Computed values

cubic perovskite SrFeO3 in Pm-3m / PBEsol+DMFT / highest long-lived on-site d-electron moment in the paramagnetic (PM) phase: 3.704 μ_B / largest unscreened (instantaneous) d-shell local moment: 3.872 μ_B